DFT results

Crystal, Symmetry, System, Theory, Remark, Result
CaNdNiTaO6, P21, (001) surface, r²SCAN+U, from the mean of two faces 1.2 eV apart; about 1.3 eV more on a face of like energy; 4f levels left out, semilocal electron affinity 1.36 eV; semilocal ionisation energy 5.50 eV
LaIr3B, R3m, -, r2SCAN, -, volume 15.8 Å³ per atom
W11HfLu7SbO48, P1, -, r2SCAN, -, shear modulus 45 GPa; Young's modulus 115 GPa
TaCaN2, P63/mmc, interstitial He, r2SCAN, -, binding energy of one added He atom -2.59 eV; volume that one added He atom takes up 4.5 Å³; change of the cell's net moment with one He atom added 0.03 μB
In2CdSiP4, I-42m, -, r²SCAN+rVV10, -, computed least direct gap 1.74 eV
Hf15TaGe16, Cm, -, r2SCAN, -, formation energy -0.65 eV per atom
YRbCs2H5F, I4mm, -, "r²SCAN+U ΔSCF, scaled to measurement", -, estimated energy of Ce³⁺'s lowest 4f-5d absorption 2.08 eV
Rb2As2P, Fmmm, -, "the study of doping limits (r²SCAN+rVV10, against HSE06's band edges)", -, p-type doping limit above the valence-band top -0.46 eV; n-type doping limit below the conduction-band bottom -0.47 eV
TlLa3O6, R-3, -, HSEsol, -, computed band gap 3.80 eV
CuPt8, I4/mmm, -, r2SCAN, -, formation energy -0.06 eV per atom
YLiC, P42/mmc, spin polarization neglected, r2SCAN, -, density 3.61 g/cm³; cohesive energy 4.56 eV/atom
ScNdCaO4, Pnma, -, HSE06, 4f levels left out, computed least direct gap 4.75 eV; computed band gap with spin-orbit coupling 4.74 eV
Ba2B2O5, P-1, -, PBEsol, -, formation energy -2.81 eV per atom
Tl2Ge7S8, P21/c, -, vdW-DF3-opt2, -, formation energy -0.32 eV per atom
Hf2CO2, P-3m1, -, r²SCAN+rVV10, -, magnetic moment 0.00 μB per atom
β′-Mg7Y(001) slab, -, -, r2SCAN, "on (001), next to Mg and Y", energy of H2's fragments side by side in r2SCAN -1.29 eV
SnSi9, Imm2, -, HSE06, -, computed band gap 0.71 eV
RbInO2, I-42d, -, r2SCAN, -, density 5.01 g/cm³; cohesive energy 3.88 eV/atom
Co3MgB2, P6/mmm, -, r2SCAN, -, magnetic moment 0.00 μB per atom
Ti4SiN3(10-12) slab, P63/mmc, -, r2SCAN, -, work function 3.37 eV
Zn2Si5O12, C2, -, r2SCAN, -, bulk modulus 50 GPa
ZrScC2(11-20) slab, R-3m, slab: large, r2SCAN, -, adsorption energy of F by r2SCAN -2.41 eV
Rb31Ga(BF4)2Br24Cl6, R3m, gap: HSE06, the Bethe-Salpeter equation (on r²SCAN's bands), -, binding energy of the lowest singlet exciton by the Bethe-Salpeter equation 1.591 eV; height of the first bright exciton above the lowest singlet 0.000 meV; separation of the lowest singlet from the first that isn't dark 0.000 meV; total oscillator strength of the first bright exciton 0.16 per nm³; best-polarised oscillator strength of the first bright exciton 0.5 per nm³; height of the lowest singlet exciton above the lowest triplet 1238.5 meV
Al4Si33C36, P3m1, -, r2SCAN, -, volume 10.4 Å³ per atom
Tb2SeS, R3m, -, r2SCAN, -, density 7.80 g/cm³; energy above competing phases -6 meV/atom; states at Fermi level 0.13 per eV per atom
Rh3Ga2Co2Te8, P-3m1, -, r²SCAN+rVV10, -, magnetic moment 0.00 μB per atom
Ru4Si3(017) slab, Pnma, -, r2SCAN, -, work function 4.86 eV
PdCs2S, Cmcm, -, HSE06 with spin-orbit coupling, -, computed band gap 1.25 eV
ScMgLiTeO6, R3, -, r2SCAN, -, bulk modulus 125 GPa
C3AsN3F8(001) slab, C2/c, -, r²SCAN+rVV10, -, ionization energy 8.98 eV
ThHfC2, R-3m, -, r2SCAN, -, density 11.48 g/cm³; energy above competing phases 171 meV/atom; cohesive energy 7.48 eV/atom; states at Fermi level 0.17 per eV per atom
LaCa3H9, Cm, "neutral vacancy on the La sublattice, under lanthanum-rich conditions", r2SCAN, -, formation energy 6.00 eV